Simulation summary

According to DFT (r2SCAN), cubic Cs2SrCdCl6 (Fm-3m) has an average ε∞ of 2.728, a static refractive index n(0) averaged over directions of 1.652 and an optical anisotropy Δn (ne − no) of 0.000.
At the DFT (PBEsol) level, Mg2ZnCd2S2Te3 (Cm) (remark: doubtful) shows an average ε∞ of 6.864 and a static refractive index n(0) averaged over directions of 2.620.